Calculated properties

With r²SCAN, we obtain for an As atom occupying a Si lattice site (As_Si) in quartz (silica) (space group P3221) (net spin moment: 0 μB for charge +1, 1 μB for charge 0) (remark: one charge is never the lowest (negative U); such energies were too low in their lab check) a vertical emission energy for radiative capture of an electron by the defect in charge state +1 of 0.89 eV, a vertical defect-to-conduction-band transition energy, initial charge 0 of 5.83 eV, a vertical photoluminescence energy for hole capture at charge 0 of 0.78 eV and a Franck-Condon photoionization energy for hole release from charge +1 of 5.72 eV.
With ωB97M-V with measured sublimation enthalpies and rev-vdW-DF2's formation energy of the solid, we obtain for the reaction 12 Al(CH3)2Cl(g) + ScI3(g) → Al3Sc(s) + 6 Al(CH3)Cl2(g) + 3 AlI(g) + 18 CH3(g) (remark: this method missed its lab check) a ΔrH(298 K) of 36.09 eV.
Calculations on oxygen vacancy near the interface of silicon (001) with Si4O5N2 (distance to interface 2 = 1.3 Å, in a-Si4O5N2, Si coordination number 2) with HISS (remark: one site in one model; a metastable level in HSE06; the same calculation in HSE06 missed its lab check) yield an E(+2/+1) − EV, with EV of Si of 0.12 eV.
Calculations on a Ga atom (bonded to 4 O; 3.00 Å from the defect) at interstitial H (charge +1; as a hydroxyl; nearest metals In at 2.6 Å, In at 2.7 Å, In at 2.8 Å, Ga at 2.8 Å and Zn at 2.9 Å) in a-InGaZnO4 cooled at a rate of 270 × 10¹² K/s with r²SCAN (remark: not checked against measurements; a learned potential made the glass; includes a lasting rearrangement of the glass; without the cell's charged background, about 0.2 eV higher per unit of positive charge; with the core hole its sign may differ) yield an initial-state Ga 1s core-level binding energy shift relative to the Ga average in the defect-free film of -0.07 eV and a Ga 1s binding energy shift in the initial-state approximation, relative to the same atom without the defect of -0.03 eV.
Calculations on Y-doped polar orthorhombic ZrO2 (Pca2₁) with Y on 6.25% of cation sites and charge-compensating vacancies on 1.56% of O sites (ε_biax = 0%, (001) film, one Zr30Y2O63 SQS, monodomain, axes: 1 long, 3 along P (P = 0 in fluorite)) with r²SCAN+rVV10 (remark: not checked against measurements) yield a piezoelectric stress coefficient e33 of -1.51 C/m², a piezoelectric stress coefficient e31 of -1.26 C/m², a piezoelectric stress coefficient e32 of -1.77 C/m², a piezoelectric stress coefficient e15 of -0.18 C/m² and a piezoelectric stress coefficient e24 of 0.71 C/m².
With HSE06 on r²SCAN+rVV10 geometries, we obtain for wurtzite AlN with Mg on 25% of the cation sites and Mo on 8.33% of the cation sites (stress-free, one quasi-random Al32Mg12Mo4N48 cell, lowest unconstrained path found for polarization reversal in 48 formula units) (remark: not checked against measurements; may be too low) an activation barrier for ferroelectric switching of 73.8 meV per formula unit.
With RPBE, we obtain for tantalum (space group Im-3m) ([-1-11] shear on (112) at fixed hydrostatic p = 8 GPa, other σij relaxed, σ and ε taken with respect to the unsheared state at p) (remark: not checked against measurements; in r2SCAN an instability sets in before the peak) a theoretical shear strength at the first true-stress peak of 6.86 GPa and a shear strain (engineering) at peak stress of 19.4 %.
Calculations on the surface reaction Al(CH3)2(ads) + MoF6(ads) → Al(CH3)2F(ads) + MoF5(ads) on Mo(110) with harmonic transition-state theory on rev-vdW-DF2 (remark: this method missed its lab check on barriers; an adsorbed state has a lower form, perhaps behind a barrier; only an estimate, as no saddle converged) yield a base-10 logarithm of the per-site forward rate constant in s⁻¹ at 200 °C and unit coverages of 13.0, a base-10 logarithm of the per-site forward rate constant in s⁻¹ at 300 °C and unit coverages of 13.1 and a base-10 logarithm of the per-site forward rate constant in s⁻¹ at 400 °C and unit coverages of 13.1.
Calculations on the gas-phase reaction Si(CH3)3(N(CH3)2) → SiH(CH3)3 + CH3NCH2 with r²SCAN-D4//PBE0-D3(BJ) (remark: the same calculation in ωB97M-V missed its lab check on main-group barriers) yield an enthalpy barrier at 298 K for one step of 321.3 kJ mol⁻¹.
Calculations on an O atom (bonded to 2 In and 1 Ga at 1.88 to 2.10 Å) in amorphous phase of In-Ga-Zn-O with 1:1:2 cation stoichiometry (defect-free, melt-quenched sample 6) with HSE06 on r²SCAN geometries (remark: such values missed their lab check; a learned potential made the glass) yield a ¹⁷O NMR quadrupolar coupling parameter C_Q of 5.36 MHz.
With harmonic transition-state theory on optB88-vdW//rev-vdW-DF2, we obtain for MoNF3* decomposition to MoNF2* + F* over Mo/N-terminated β-Mo2N(001) (remark: the same calculation in rev-vdW-DF2 missed its lab check on barriers) a decadic logarithm of the forward rate coefficient in s⁻¹ at 200 °C of 4.9, a decadic logarithm of the forward rate coefficient in s⁻¹ at 300 °C of 6.3, a decadic logarithm of the forward rate coefficient in s⁻¹ at 400 °C of 7.3 and a base-10 logarithm of the per-site reverse rate constant in s⁻¹ at 300 °C and unit coverages of 10.0.
Calculations on an isolated pair of neutral Ar and I atoms (lowest electronic state found, relative to the separate atoms) with scalar-relativistic Hartree-Fock (remark: not checked against measurements) yield a V(r = 3.25 Å) of 0.155 eV and a V(r = 3.5 Å) of 0.070 eV.